Computed values

ordered RhGa0.5Al0.5 [P4/mmm]; r2SCAN meta-GGA; absorption of a small sphere in water (400 to 700 nm) 16 μm²/μm³; absorption of a small sphere in water (700 to 1350 nm) 7.6 μm²/μm³
Mo2MnGaN [P4/mmm]; r2SCAN meta-GGA; absorption of a small sphere in water (400 to 700 nm) 14 μm²/μm³; absorption of a small sphere in water (700 to 1350 nm) 4.5 μm²/μm³
VCr [Pm-3m]; r2SCAN meta-GGA; absorption of a small sphere in water (400 to 700 nm) 6.2 μm²/μm³; absorption of a small sphere in water (700 to 1350 nm) 6.7 μm²/μm³
Ti2Pd4Pt [C2/m]; r2SCAN meta-GGA; absorption of a small sphere in water (400 to 700 nm) 7.7 μm²/μm³; absorption of a small sphere in water (700 to 1350 nm) 3.7 μm²/μm³
TbOsGa3 [Pm-3m]; r2SCAN meta-GGA; absorption of a small sphere in water (400 to 700 nm) 12 μm²/μm³; absorption of a small sphere in water (700 to 1350 nm) 5.5 μm²/μm³
BaAu4Sn12 [Im-3]; r2SCAN meta-GGA; absorption of a small sphere in water (400 to 700 nm) 11 μm²/μm³; absorption of a small sphere in water (700 to 1350 nm) 2.8 μm²/μm³
La2RhTe [P21/m]; r2SCAN+rVV10; absorption of a small sphere in water (400 to 700 nm) 11 μm²/μm³; absorption of a small sphere in water (700 to 1350 nm) 6.4 μm²/μm³
Zr2Ir2Ga [Immm]; r2SCAN meta-GGA; absorption of a small sphere in water (400 to 700 nm) 14 μm²/μm³; absorption of a small sphere in water (700 to 1350 nm) 5.1 μm²/μm³
Mg3AuGa [C2/m]; r2SCAN meta-GGA; absorption of a small sphere in water (400 to 700 nm) 11 μm²/μm³; absorption of a small sphere in water (700 to 1350 nm) 3.1 μm²/μm³
Co7Pd [P-6m2]; r2SCAN meta-GGA; absorption of a small sphere in water (400 to 700 nm) 11 μm²/μm³; absorption of a small sphere in water (700 to 1350 nm) 3.7 μm²/μm³
TmAu4 [I4/m]; r2SCAN meta-GGA; absorption of a small sphere in water (400 to 700 nm) 17 μm²/μm³; absorption of a small sphere in water (700 to 1350 nm) 4.3 μm²/μm³
TaAu5 [P4/mmm]; r2SCAN meta-GGA; absorption of a small sphere in water (400 to 700 nm) 21 μm²/μm³; absorption of a small sphere in water (700 to 1350 nm) 3.4 μm²/μm³
Hf3NiAl3Si2 [P-62m]; r2SCAN meta-GGA; absorption of a small sphere in water (400 to 700 nm) 12 μm²/μm³; absorption of a small sphere in water (700 to 1350 nm) 4.6 μm²/μm³
HfPt2Cu [I4/mmm]; r2SCAN meta-GGA; absorption of a small sphere in water (400 to 700 nm) 9.8 μm²/μm³; absorption of a small sphere in water (700 to 1350 nm) 4.5 μm²/μm³
LaMgIrIn3 [Pmma]; r2SCAN meta-GGA; absorption of a small sphere in water (400 to 700 nm) 14 μm²/μm³; absorption of a small sphere in water (700 to 1350 nm) 3.6 μm²/μm³
NbNi4Al5 [P4/mmm]; r2SCAN meta-GGA; absorption of a small sphere in water (400 to 700 nm) 18 μm²/μm³; absorption of a small sphere in water (700 to 1350 nm) 6.4 μm²/μm³